1. HfTiSi (P4/nmm, No. 129), (100) surface plane, 11.2 Å slab: PET-OMat-S (machine-learned potential) surface energy 2.10 J/m2
2. MgCe2Ni2 (P4/mbm, No. 127): PET-OMat-S (machine-learned potential) volume 20.4 Å³/atom
3. SrRh2Sn2 (I4/mmm, No. 139): PET-OMat-S (machine-learned potential) volume 23.3 Å³/atom
4. TiVN (P3m1, No. 156): r2SCAN meta-GGA formation energy -1.26 eV/atom
5. ilmenite-type ZnGeO3 (R-3, No. 148), (10-11) surface plane, 12.4 Å slab: DFT-LDA (remark: doubtful: it includes the strain energy of another functional's geometry) surface energy 1.90 J/m2
6. MoZn6 (Fm-3m, No. 225): vdW-DF3-opt1 density of states within about 0.4 eV of the Fermi level 0.675 states/eV per atom
7. CsLi2BaBr5 (P4/mmm, No. 123), point defect Se_Br (6-fold site), substitution level 1/20: r²SCAN+D4 substitution energy 3.15 eV
8. ordered Hg0.875Zn0.125Te (Amm2, No. 38), point defect Au_Hg (site 2 of 4), substitution level 1/14: r2SCAN meta-GGA substitution energy 0.64 eV
9. Ni2AgSi (P4/mmm), (110) surface, 7.7 Å film: HSE06 hybrid DFT theoretical band gap 0.00 eV
10. HfMnO4 (P2/c, No. 13), point defect N_O (next to 2 Hf and 1 Mn), substitution level 1/16: DFT (PBEsol) (remark: not the ground state) net spin moment of the cell 11 μB, largest spin moment on one atom 2.435 μB
11. Mg2Pb3S3Se2 (R-3m, No. 166), (11-20) surface plane, 8.0 Å slab: HSE06 hybrid DFT mean distance to the nearest neighbour 2.589 Å, distance between the film's outermost nuclei 6.917 Å, shortest distance between two atoms 2.435 Å
12. Ca6Sc2N2BiSb3 (C2): r2SCAN meta-GGA mean distance from Sb to its 9 nearest neighbours 3.244 Å, mean distance from Bi to its 9 nearest neighbours 3.260 Å
13. MgTiIrRh (F-43m, No. 216), point defect Fe_Rh, substitution level 1/8: r²SCAN+SOC (remark: doubtful) density of states within about 0.4 eV of the Fermi level 0.252 states/eV per atom
14. Cs4MgP2 (R-3m, No. 166): DFT (PBEsol) elastic constant C44 3.68 GPa, highest zone-centre vibration of the computed cell 462.1 cm⁻¹, Poisson's ratio (Hill average) 0.315, longitudinal speed of sound in a polycrystal 2.480 km/s, transverse speed of sound in a polycrystal 1.288 km/s, elastic Debye temperature 121.6 K
15. fergusonite LuNbO4 (C2/c, No. 15), point defect Br_O (4-fold site), substitution level 1/16: r2SCAN meta-GGA net spin moment of the cell 1 μB, largest spin moment on one atom 0.447 μB
16. Ta2W3Mo2 (R-3m, No. 166): r2SCAN meta-GGA theoretical band gap 0.00 eV
17. Pt5SSe5Te4 (P3m1), Br substituting for Se (site 2 of 5), 1 in 15: r²SCAN+D3(BJ) substitution energy 0.46 eV
18. CaRhCoP2 (I-4m2, No. 119): DFT (PBEsol) density of states within about 0.2 eV of the Fermi level 0.627 states/eV per atom, spin polarisation near the Fermi level 12.01 %, shear modulus (Hill average) 79.42 GPa, Young's modulus (Hill average) 197.9 GPa, elastic constant C11 228.6 GPa, elastic constant C12 65.68 GPa
19. CaH2O2 (P2_1/c, No. 14), point defect V_H[0] (site 2 of 2), periodic cell with 40 atoms: MGGAC net spin moment of the cell 1 μB, largest spin moment on one atom 0.737 μB
20. CoGe2 (I4/mcm, No. 140): DFT (PBEsol) formation energy -0.22 eV/atom
21. CoNi (Pnma), (001) surface, 9.9 Å film: r2SCAN meta-GGA largest spin moment on one atom 2.155 μB
22. RbZn4As3 (P4/mmm, No. 123), point defect Sb_As (8-fold site), substitution level 1/12: DFT-LDA theoretical gap between filled and empty levels 0.000 eV
23. YNiP2 (I-4m2), (100) surface, 7.5 Å film: HSE06 hybrid DFT work function 3.87 eV
24. Lu2BiO2 (I4/mmm, No. 139), (101) surface plane, 10.9 Å slab: r²SCAN+D3(BJ)-ATM surface energy 1.18 J/m2
25. BaAg3In4 (P4/mmm), Cs substituting for Ba, 1 in 4: optPBE-vdW density of states within about 0.4 eV of the Fermi level 0.457 states/eV per atom
26. Li3Ag2Cu (Amm2, No. 38): HISS (remark: doubtful: the cell and its end members may not have kept one structure) energy of mixing from Ag5Cu and Li5Cu in the Amm2 structure -122.6 meV/atom
27. HgGeSe (P3m1): DFT (PBEsol) bulk modulus 33 GPa
28. NiTiO3 (R3c, No. 161), point defect As_O, substitution level 1/24: HSE06 hybrid DFT (remark: not the ground state) substitution energy 7.40 eV
29. CoPtZn2 (Fm-3m, No. 225), (110) surface plane, 8.3 Å slab: DFT (PBEsol) work function 4.80 eV
30. Mn3Ga4 (R-3m, No. 166), (0001) surface plane, 19.5 Å slab: PET-OMat-S (machine-learned potential) surface energy 1.14 J/m2
31. Ba4ZnO (Cmcm, No. 63): r2SCAN meta-GGA lattice constant a 10.49 Å, lattice constant b 9.412 Å, lattice constant c 10.88 Å, density 3.899 g/cm³, mean distance to the nearest neighbour 2.662 Å, shortest distance between two atoms 2.501 Å
32. La8AgGa2 (C2/m, No. 12), (100) surface plane, 18.1 Å slab: r2SCAN meta-GGA surface energy 0.90 J/m2